First-principles data

r²SCAN gives a Zn atom (neighbours O at 1.91, 1.95 and 1.98 Å; nearest metal In at 2.95 Å; 2.08 Å from the defect) at an O vacancy (charge +1; the missing O was bonded to 1 Ga and 3 Zn; nearest metals Ga at 1.8 Å, Zn at 2.1 Å, Zn at 2.9 Å, Zn at 3.1 Å and Ga at 3.3 Å) in amorphous phase of InGaZnO4 (3 K/ps quench) (remark: not checked against measurements; a learned potential made the glass; it may ionize in a larger cell; the isotropic part lacks core polarization; this form is never the stable one in HSE06) an isotropic ⁶⁷Zn hyperfine coupling constant of 42.4 MHz, a ⁶⁷Zn hyperfine coupling Axx (smallest-magnitude principal value) of 38.7 MHz, a ⁶⁷Zn hyperfine principal value (intermediate in magnitude) of 41.4 MHz and a zinc-67 principal hyperfine parameter A of largest magnitude of 47.3 MHz.
rev-vdW-DF2//r²SCAN+rVV10 gives the reaction Sn(CH3)3* + F* → Sn vacancy + SnF(CH3)3(g) at a top Sn atom (originally bonded to 6 F) on SnF4(001) (1.65 nm² surface cell) (remark: not checked against measurements; a state may be metastable) a desorption energy (E_des) of the etch product of 2.13 eV.
harmonic transition-state theory on rev-vdW-DF2 predicts that the H-transfer step from adsorbed SiH(CH3)3 to the Ru(0001) surface, SiH(CH3)3* → Si(CH3)3* + H* (remark: this method missed its lab check on barriers; it probably has a faster way to split; the saddle is mainly another motion than the bond's breaking) has a log10 of the forward rate coefficient in s⁻¹ at 200 °C of 11.4, a log10 of the forward rate coefficient in s⁻¹ at 300 °C of 11.7, a log10 of the forward rate coefficient in s⁻¹ at 400 °C of 11.9, a log10 of the site-normalized backward rate constant in s⁻¹ at unit coverages, 300 °C of 0.8 and a base-10 logarithm of the reactive sticking coefficient at 300 °C of -0.4.
r²SCAN+rVV10 with HSE06 band edges predicts that the Sb_W defect in 2H-WSe2 (remark: a charge may not be stable; this method missed its lab check) has a double acceptor level (−/2−) above Ev of 1.38 eV and a double acceptor level (−/2−) below Ec of 0.12 eV.
rev-vdW-DF2//r²SCAN+rVV10 predicts that the reaction MoCl5 → MoCl4* + Cl* at a full inhibitor layer of HCOOH (bound by HCOOH → CHO2* + ½ H2; 7.4 per nm²) on clean W(110) surface (1.48 nm² supercell) (remark: not checked against measurements; the inhibitors move aside, over an unknown barrier) has a reaction energy from the separated reactants to the adsorbed products of -1.07 eV.
RPBE//rev-vdW-DF2 gives NH2 on Mo(321) (remark: the same calculation in rev-vdW-DF2 missed its lab check) a reaction energy of formation from gaseous NH3 and gaseous H2 of -1.31 eV.
HSE06-D3(BJ)//r²SCAN+rVV10 gives a neutral Al atom on Si's site in adsorbate-free Sb-terminated Si(001) surface with 2×1 periodicity (2.36 nm² surface cell) (remark: r2SCAN+rVV10 missed its lab check; includes a rearrangement of the surface; its electronic state is in doubt) an energy change on moving the atom from the ninth to the third layer, beneath a dimer row of 0.00 eV.
HSE gives the Se_O defect in α-quartz SiO2 (space group #154) (charge +1, spin 1/2, about C1 symmetry, nucleus: O with 2 Si at 1.60 to 1.63 Å, 2.96 Å from the atom with the most spin) a principal component of A(¹⁷O) with the smallest absolute value of -1.47 MHz, a ¹⁷O A-tensor eigenvalue of intermediate magnitude of -1.62 MHz, a largest-magnitude principal value of the ¹⁷O hyperfine tensor of -13.5 MHz and a core-polarisation term of the isotropic ¹⁷O HFCC of 3.00 MHz.
GGA-PBEsol predicts that the surface step with line direction [1-11] on the (110) plane of AlNi (space group #221) (obtained from the unreconstructed stepped (4 3 -1) surface with single-layer steps and 8.2 Å terraces) has a step relaxation energy per period (unrelaxed minus relaxed) of 161 meV, a broken-bond count per step-edge repeat length (terrace contribution subtracted, neighbour cut-off 2.98 Å) of 4, a periodicity L along the step direction of 4.96 Å and a step height of 2.02 Å.
r²SCAN predicts that a Zn atom (bonded to 4 O; 2.77 Å from the defect) at interstitial H (charge -1; as H on metal; nearest metals Zn at 1.7 Å, Zn at 1.7 Å, Zn at 2.5 Å, Zn at 2.7 Å and Zn at 2.8 Å) in non-crystalline In-Zn oxide of metal composition In:Zn = 1:3 (remark: not checked against measurements; a learned potential made the glass; usually not the lowest form at this charge; without the cell's charged background, about 0.2 eV higher per unit of positive charge; with the core hole its sign may differ) has a Zn 1s binding energy shift in the initial-state approximation, relative to the Zn mean in the pristine film of 0.19 eV and an initial-state Zn 1s core-level binding energy shift relative to the same atom in the defect-free structure of -0.07 eV.
HSE06 (relaxed in HSE06) predicts that interstitial F in non-crystalline In-Ga oxide of metal ratio In:Ga = 3:1 (site where it relaxes to a fluoride ion in charge state -1, F coordinated to two In atoms at 2.05 and 2.18 Å, EF at the CBM, relative to ½F2) (remark: a learned potential made the glass; not checked against measurements; one site in one model) has a ΔEf (charge -1) of -2.81 eV.
r²SCAN gives Ba-doped tetragonal (P42/nmc) ZrO2 with Ba on 3.12% of cation sites and compensating vacancies on 1.56% of O sites (in-plane lattice fixed to the polar phase's (001) plane at +1% biaxial strain, most stable orientation of this phase, one Zr31BaO63 special quasirandom structure) (remark: the same calculation in r2SCAN+rVV10 missed its lab check; the tetragonal cell is distorted, and is tetragonal only on average) a film energy relative to the polar orthorhombic phase (Pca2_1) film of 26.9 meV per formula unit.
rev-vdW-DF2 gives the reaction Ru(chd)(CO)3* → Ru(cyclo[CH2CHCHCHCHCH])(CO)3* + H* on Ru/Si-terminated CsCl-type RuSi(110) (chd: 1,3-cyclohexadiene) (remark: this method puts whole depositions too far uphill) a reaction energy for separately adsorbed reactants and products of -1.18 eV.
DD-PBE0 on r²SCAN geometries predicts that an additional Cd atom in organosilicate glass (SiCOH) with a 25% fraction of CH2 bridging groups (cell average, taking the minimum-energy configuration from each cell) (remark: not checked against measurements; the glass is a bond-switching model) has a double donor level (2+/+) above Ev of 2.91 eV and a donor level (+/0) above Ev of 3.35 eV.
r²SCAN+rVV10 predicts that the reaction Si-N + H2 → Si-H + H-N of one molecule with one Si-N bond in Si3N4 glass (one typical bond, r = 1.74 Å, θ(Si–N–Si) = 109°/130° to it, nearest neighbors of attacked Si: 4 N, of leaving N: 3 Si) (remark: a learned potential made the glass; the attacked bond doesn't fully break) has a zero-point energy correction to the transition-state energy relative to the free gas and the empty glass of 0.13 eV and a ΔE_ZPE for the reaction (starting from the free gas and the empty glass) of 0.30 eV.
r²SCAN-D4//ωB97X-D3(BJ) predicts that the gas-phase dissociative ionization e⁻ + GaMe2(NC4H8) → GaMe2⁺ + NC4H8 + 2 e⁻ (ligand: pyrrolidino) (remark: not checked against measurements) has a thermochemical onset at 0 K of 9.12 eV.